Simulation summary

We ran rev-vdW-DF2 on Mo substituting for one Ni atom at a depth of 0.7 Å in Si-terminated NiSi2(111) and found that its height of Mo above the clean surface's top atoms is -0.45 Å, its displacement of Mo from the lattice site is 0.27 Å, its distance from Mo to the nearest Si is 2.48 Å, its Bader charge of Mo is 0.01 e and its largest displacement of a host atom is 0.36 Å. We ran PBEsol (partly with r2SCAN force constants) + T-matrix and Boltzmann transport on platinum incorporated on the carbon sublattice in zincblende SiC (+2 charge state, 1 × 10²⁰ defects per cm³, excluding phonon scattering by free carriers) (remark: the same calculation in r2SCAN missed its lab check on dopants that give free carriers; the defect's scattering is probably a little low; from a small supercell, whose images affect the defect strongly) and found that its mean phonon-defect scattering rate from the force-constant change alone (2 THz) is 0.14 ns⁻¹, its mean phonon-defect scattering rate from the force-constant change alone (3 THz) is 0.86 ns⁻¹, its mean phonon-defect scattering rate from the force-constant change alone (4 THz) is 4.6 ns⁻¹, its mean phonon-defect scattering rate from the force-constant change alone (6 THz) is 150 ns⁻¹, its mean phonon-defect scattering rate from the force-constant change alone (8 THz) is 110 ns⁻¹ and its mean phonon-defect scattering rate from the force-constant change alone (12 THz) is 81 ns⁻¹. We ran PBEsol on layered hexagonal (held flat) Al0.75Sc0.25N with La on 16.7% of the cation sites (clamped to the wurtzite phase's (0001) plane at -1% biaxial strain, one quasi-random Al28Sc12La8N48 cell) (remark: not checked against measurements) and found that its energy relative to the wurtzite film is 317.4 meV per formula unit. When Cl atom transfer from adsorbed SiH2Cl2 to the Si-terminated Mo5Si3(110) surface, leaving SiH2Cl* is calculated with rev-vdW-DF2 (remark: not checked against measurements), the reaction energy (each species adsorbed separately) is -0.91 eV. We ran r2SCAN+rVV10 on Sc-doped polar orthorhombic Hf0.5Zr0.5O2 (Pca2₁) with Sc on 6.25% of cation sites and charge-compensating vacancies on 1.56% of O sites (ε = +3% (biaxial), (111) film, Hf15Zr15Sc2O63 SQS supercell, uniform P reversal along the tetragonal-mediated path) and found that its volume per cation site (at the transition state) is 34.32 Å³ and its theoretical band gap (at the transition state) is 4.2 eV. We ran r2SCAN on magnesium incorporated on the zinc sublattice neighboring lithium incorporated on the zinc sublattice in monoclinic InGaZnO4 [P2/m, monoclinic] (ordered rows of gallium and zinc, defect charge -1) (remark: such values missed their lab check, which had only other elements) and found that its initial-state Ga 2p binding-energy shift from the perfect crystal (mean over 2 atoms 2.8 Å from the defect's centre, the lower in value of 2 sorts there) is -0.50 eV, its initial-state Ga 2p binding-energy shift from the perfect crystal (mean over 2 atoms 2.8 Å from the defect's centre, the higher in value of 2 sorts there) is -0.36 eV and its initial-state Zn 2p binding-energy shift from the perfect crystal (mean over 2 atoms 3.6 Å from the defect's centre) is -0.34 eV. When (1-ethyl-1,4-cyclohexadiene)(ethylbenzene)ruthenium adsorbed on a full inhibitor layer of trimethoxy(propyl)silane (bound by Si(nPr)(OMe)3 → SiC6H15O3* + ½ H2; 1.9 per nm²), less one molecule per cell, on clean Ru(0001) (in-plane cell area 1.57 nm²) is calculated with rev-vdW-DF2//r2SCAN+rVV10 (remark: not checked against measurements), the molecular adsorption energy (negative if bound) is -1.44 eV. When the reaction MoO(NH2)Cl3* → MoO(NH2)Cl2* + Cl* on Mo/N-terminated β-Mo2N(001) is calculated with harmonic transition-state theory on optB88-vdW//rev-vdW-DF2 (remark: the same calculation in rev-vdW-DF2 missed its lab check on barriers), the log10 of the forward rate constant in s⁻¹ (200 °C) is 11.4, the log10 of the forward rate constant in s⁻¹ (300 °C) is 11.7, the log10 of the forward rate constant in s⁻¹ (400 °C) is 11.8 and the log10 of the backward rate constant in s⁻¹ (300 °C, per site at unit coverages) is 4.0. When the reaction H2* → 2 H* on Mo(110) precovered with 10.7 F per nm² (1.12 nm² cell) is calculated with harmonic transition-state theory on rev-vdW-DF2 (remark: this method missed its lab check on clean surfaces' barriers; the layer has a lower arrangement that the search missed), the log10 of the backward rate constant in s⁻¹ (300 °C, per site at unit coverages) is 3.8 and the log10 of the reaction probability per collision from the gas (300 °C, if the layer doesn't block it) is -1.8. We ran r2SCAN on r2SCAN+rVV10 geometries on one NO molecule in Si46N32C26H28 model of a-SiCN:H at 21 at% H (at one supercell's bottleneck, with a closest O–H contact of 1.93 Å and its centre 1.83 Å from the nearest atom of the empty host) (remark: not checked against measurements; the glass is a bond-switching model; the search can miss sites where the gas takes an electron or reacts; for the intact gas, which may also react with the glass; the gas reacts beyond the saddle) and found that its barrier to permeation (highest point of the easiest path through the glass, relative to the free gas) is 1.18 eV and its barrier to diffusion (highest point of the easiest path through the glass, relative to the lowest site) is 1.30 eV. When erbium incorporated on the tin sublattice in tetragonal SnO is calculated with DD-RSH-CAM, the distance from the Er atom to its nearest neighbour, O (charge +1) is 2.19 Å and the displacement of the Er atom from the lattice site (charge +1) is 0.04 Å. When the etch step *AlF2 + *F → AlF3(g) (the Al is an adatom, and takes F from the terrace) on F-covered Al(111) (3.6 F atoms per nm² on the terrace) (1.10 nm² slab cell) is calculated with RPBE//r2SCAN+rVV10 (remark: not checked against measurements; a higher saddle may lie on the way), the activation barrier is -0.13 eV, the reverse barrier (from the adsorbed products) is 0.36 eV and the overall barrier (largest rise from any state to a later one, desorption included) is 0.45 eV. When tetragonal WSi2 [I4/mmm, tetragonal] (C11b structure, uniaxial tension along [100], all other stress components relaxed) is calculated with r2SCAN, the Young's modulus (at small strain) is 419 GPa. When one extra Zn atom in phosphosilicate glass whose P:Si atomic ratio is 1:8 (q = +2, ensemble mean over amorphous models, lowest-energy site in each) is calculated with r2SCAN (remark: this method missed its lab check; the glass is a bond-switching model), the distance from Zn to its nearest atom is 1.90 Å. When the reaction O-[C3H9Si]* + Hf(NMe2)4 → O-Hf(NMe2)3* + [C3H9Si]NMe2 (Hf(NMe2)4 = tetrakis(dimethylamido)hafnium) at a full inhibitor layer of (dimethylamino)trimethylsilane (bound by SiMe3(NMe2) + H* → SiC3H9* + C2H7N; 2.7 per nm²), less one molecule per cell, on amorphous MoO3 with 4.1 OH per nm² (a model of molybdenum's native oxide) (1.46 nm² cell) is calculated with HSE06-D3(BJ)//r2SCAN+rVV10 (remark: not checked against measurements; from a constrained structure, not a true saddle; its electronic state is in doubt; may be too low, as electrons probably enter the slab's coarsely sampled conduction band; one patch of a glass that a learned potential made), the transition-state energy (relative to the separated reactants) is 1.63 eV and the activation barrier (from the adsorbed state) is 2.88 eV. When an O atom (bonded to 2 In and 1 Zn at 1.91 to 2.06 Å) in amorphous In-Ga-Zn oxide (In:Ga:Zn = 4:2:3) (defect-free, quenched sample 3) is calculated with HSE06 on r2SCAN geometries (remark: such values missed their lab check; a learned potential made the glass), the quadrupole coupling C_Q of ¹⁷O is 5.08 MHz. When an isolated pair of neutral Y and Rh atoms (lowest electronic state found, spin-unrestricted) is calculated with scalar-relativistic ωB97M-V (remark: unlike r2SCAN's), the net number of unpaired spins (0.5 Å apart) is 0.00, the net number of unpaired spins (0.6 Å apart) is 0.00 and the net number of unpaired spins (0.7 Å apart) is 0.00. When an In atom (bonded to 6 O at 2.11 to 2.30 Å) in amorphous In2O3 (defect-free, quenched sample 3) is calculated with LAK on r2SCAN geometries (remark: such values missed their lab check, which had only other elements; a learned potential made the glass; the sign means little, as η is near 1), the quadrupole coupling C_Q of ¹¹⁵In is -161 MHz. When the product complex of the gas-phase abstraction TiCl4 + SiCl3 → TiCl3 + SiCl4 (doublet) is calculated with PW6B95-D3(BJ)//ωB97X-D3(BJ) (remark: not checked against measurements), the enthalpy at 298 K relative to the separated reactants is -112.4 kJ/mol. When the reaction O-H* + RuCp2 → O-Ru(C5H5)* + CpH (RuCp2 = bis(cyclopentadienyl)ruthenium) at a full inhibitor layer of bis(dimethylamino)dimethylsilane (bound by SiMe2(NMe2)2 + H* → SiC4H12N* + C2H7N; 2.1 per nm²) on amorphous SiO2 with 4.1 OH per nm² (1.45 nm² cell, gas at 10 Pa) is calculated with transition-state theory on rev-vdW-DF2//r2SCAN+rVV10 (remark: not checked against measurements; an unconfirmed saddle; one patch of a glass that a learned potential made; the separated products may be too high; the slab has a lower form; with estimated vibrations), the log10 of the net rate per site in s⁻¹, ignoring competing reactions (150 °C) is -22.5, the log10 of the net rate per site in s⁻¹, ignoring competing reactions (250 °C) is -18.1 and the log10 of the net rate per site in s⁻¹, ignoring competing reactions (350 °C) is -15.3. We ran scalar-relativistic ωB97M-V on an isolated pair of neutral Ga and Tl atoms (lowest electronic state found, relative to the separate atoms) (remark: not checked against measurements) and found that its interaction energy (0.35 Å apart) is 8704.5 eV, its interaction energy (0.4 Å apart) is 5985.3 eV, its interaction energy (0.45 Å apart) is 4234.0 eV, its interaction energy (0.5 Å apart) is 3032.3 eV, its interaction energy (0.6 Å apart) is 1596.7 eV and its interaction energy (0.7 Å apart) is 899.6 eV. When the saddle-point configuration for an inward H hop at the Si-terminated Mo3Si(110) surface (1.5 H atoms per nm², between the lowest-energy surface and subsurface (depth ≤ 2.15 Å) sites) is calculated with rev-vdW-DF2, the height of H above the clean surface's top atoms is -0.93 Å, the distance from H to the nearest Mo is 1.79 Å, the distance from H to the nearest Si is 1.99 Å and the Bader charge of H is -0.45 e. We ran PBE0-D3(BJ)//ωB97X-D3(BJ) on gaseous ZrF2(NMe2) (name: (dimethylamido)difluorozirconium) (remark: not checked against measurements) and found that its vertical ionization energy is 6.83 eV, its adiabatic ionization energy is 6.68 eV, its vertical electron affinity is 0.43 eV, its adiabatic electron affinity is 0.48 eV and its anion vertical detachment energy is 0.51 eV. When the gas-phase reaction HfBr2 → HfBr + Br is calculated with ωB97M-V//PBE0-D3(BJ) (remark: not checked against measurements; spin-contaminated; spin-orbit coupling is treated only roughly), the bond dissociation enthalpy at 298 K is 444.1 kJ/mol, the Gibbs energy of reaction at 298 K and 1 bar is 408 kJ/mol, the Gibbs energy of reaction at 500 K and 1 bar is 381 kJ/mol and the Gibbs energy of reaction at 700 K and 1 bar is 355 kJ/mol. We ran r2SCAN+rVV10 on the reaction [Cl]* + Hf(NMe2)4 → NMe2* + [Cl]Hf(NMe2)3 (Hf(NMe2)4 = tetrakis(dimethylamido)hafnium) at a full inhibitor layer of chlorotrimethylsilane (bound by SiMe3Cl → SiC3H9* + Cl*; 2.0 per nm²) on bare W(110) (1.48 nm² cell) (remark: not checked against measurements) and found that its reaction energy (from the separated reactants to the adsorbed products) is -0.45 eV and its reaction energy (from the separated reactants to the separated products) is 0.44 eV. We ran transition-state theory on optB88-vdW//r2SCAN+rVV10 on tricarbonyl(trimethylenemethane)ruthenium adsorbed on a full inhibitor layer of diethyl sulfide (bound by Et2S → C4H9S* + ½ H2; 2.7 per nm²), less one molecule per cell, on bare Cu(111) (1.48 nm² cell, gas at 10 Pa) (remark: not checked against measurements; the inhibitors move aside, over an unknown barrier; with estimated vibrations) and found that its log10 of the equilibrium fractional coverage by the intact molecule, ignoring reactions (250 °C) is -10.5. When the reaction HfH3* + Cl* → Hf vacancy + HfH3Cl(g) at a top Hf atom (originally bonded to 4 O and 3 Cl) on chlorinated monoclinic HfO2(-111) surface at a Cl coverage of 9.2 nm⁻² (1.31 nm² slab cell) is calculated with HSE06-D3(BJ)//r2SCAN+rVV10 (remark: not checked against measurements; includes the strain of a crowded layer; may include a rearrangement of the surface), the desorption energy of the etch product is 5.84 eV. When the reaction AlH(CH3)* → AlH* + CH3* on Al/Co-terminated CoAl(110) is calculated with rev-vdW-DF2 (remark: this method puts whole depositions too far uphill), the reaction energy (each species adsorbed separately) is 0.65 eV. When the reaction Si(O)H(OH)(g) + e⁻ → Si(O)H⁺(g, rearranged) + OH(g) + 2e⁻ is calculated with B2GP-PLYP-D3(BJ)//ωB97X-D3(BJ) (remark: not checked against measurements), the thermochemical threshold energy at 0 K is 11.68 eV. We ran r2SCAN-D4//ωB97X-D3(BJ) on the reaction Mo(PF3)(g) + e⁻ → Mo⁺(g) + PF3⁻(g) + e⁻ (remark: not checked against measurements; a ground state's spin is unsure) and found that its thermochemical threshold energy at 0 K is 7.83 eV. We ran PBEsol on the polar Pca2₁ phase of HfO2 with 75 cat.% Zr (zero stress, one Zr24Hf8O64 SQS supercell, coherent switching path through the t-phase) (remark: not checked against measurements) and found that its switching barrier is 49.9 meV per formula unit, its energy of the reversed state relative to the start, with the dopants left in place is 0.0 meV per formula unit and its spontaneous polarization (half the charge switched along c) is 54.5 μC/cm². When Hf(OtBu)4 adsorbed on amorphous Si3N4 with 4.3 NH2 and 4.3 NH per nm² (molecularly adsorbed at 0.43 per nm²) is calculated with r2SCAN+rVV10 (remark: not checked against measurements; one small patch, and a learned potential made the glass; the surface is metastable, as it has a lower form), the adsorption energy (negative if bound) is -1.18 eV.